At the r2SCAN+D3(BJ) level, an isolated sheet of Sb₂SeTe₂ [P2/m, monoclinic] (thickness 1 layer) shows an energy of formation of -0.10 eV/atom.
At the PET-OMAD-S+D3(BJ) (machine-learned potential) level, Ir8Te3S9 [P1] shows a shear modulus (Hill average) of 77.93 GPa, a Young's modulus (Hill average) of 204.2 GPa, a highest zone-centre vibration of the computed cell of 437.4 cm⁻¹, an energy of mixing from Ir2S3 and Ir2Te3 in the Pbcn structure of 159.2 meV/atom, a Poisson's ratio (Hill average) of 0.310 and a longitudinal speed of sound in a polycrystal of 5.096 km/s.